## tetragonal HfPt₂(101) surface in I4/mmm, No. 139, 12.7 Å film
hybrid DFT (HSE06) results
electronic density of states near the Fermi level (within about 0.2 eV): 0.327 states/eV per atom

## orthorhombic AgCu₂Al(001) surface in Pmmn, No. 59, 14.0 Å film
DFT-PBEsol results
electronic density of states near the Fermi level (within about 0.2 eV): 0.287 states/eV per atom

## SrCuMnTe3 in P21/m, (001) surface, 9.0 Å film
optPBE-vdW results
electronic density of states near the Fermi level (within about 0.2 eV): 0.473 states/eV per atom
spin polarization near the Fermi level: 81.84 %
largest local spin magnetic moment μ_spin: 3.929 μ_B

## tetragonal CeCoGeH(100) surface in P4/nmm, No. 129, 9.9 Å film
DFT-PBEsol results
electronic density of states near the Fermi level (within about 0.2 eV): 2.011 states/eV per atom

## tetragonal VAu₈(110) surface in I4/mmm, No. 139, 18.5 Å film
DFT-PBEsol results
remark: not the ground state
electronic density of states near the Fermi level (within about 0.2 eV): 0.753 states/eV per atom
spin polarization near the Fermi level: 44.01 %
largest local spin magnetic moment μ_spin: 2.361 μ_B

## Zr5Ga3, (101) film, about 7 Å thick, with Al for the outermost Ga
DFT (r2SCAN) results
electronic density of states near the Fermi level (within about 0.2 eV): 1.107 states/eV per atom

## orthorhombic WPt₅(010) surface in Cmmm, No. 65, 5.9 Å film
optB88-vdW results
electronic density of states near the Fermi level (within about 0.2 eV): 1.260 states/eV per atom

## MgLaYAl, (110) film, about 8 Å thick
PBEsol+SOC results
electronic density of states near the Fermi level (within about 0.2 eV): 0.928 states/eV per atom